Relaxed structures from a DFT study of an SnS-type monolayer of SnTe; at -4% biaxial strain

They can include metastable forms, forms that only their symmetry keeps from distorting, and reference structures, such as a clean host or a free molecule. Many lattices were held, and may come from another functional.

A free-standing sheet (2 Sn and 2 Te atoms), relaxed in r2SCAN+rVV10:
4
Lattice="4.4209 0 0 0 4.3205 0 0 0 18" pbc="T T F"
Te 1.103 0 7.05
Sn 2.703 2.16 8.186
Sn 4.303 0 9.814
Te 1.482 2.16 10.95

A free-standing sheet (2 Sn and 2 Te atoms), relaxed in r2SCAN:
4
Lattice="4.5019 0 0 0 4.3248 0 0 0 18" pbc="T T F"
Te 1.14 0 7.057
Sn 2.737 2.162 8.206
Sn 4.397 0 9.794
Te 1.493 2.162 10.943

A free-standing sheet (2 Sn and 2 Te atoms), relaxed in PBEsol:
4
Lattice="4.2941 0 0 0 4.2942 0 0 0 18" pbc="T T F"
Te 0.999 0 7.063
Sn 2.667 2.147 8.107
Sn 4.138 0 9.893
Te 1.512 2.147 10.937

A free-standing sheet (2 Sn and 2 Te atoms), relaxed in LDA:
4
Lattice="4.2585 0 0 0 4.2586 0 0 0 18" pbc="T T F"
Te 0.986 0 7.082
Sn 2.659 2.129 8.101
Sn 4.09 0 9.899
Te 1.505 2.129 10.918
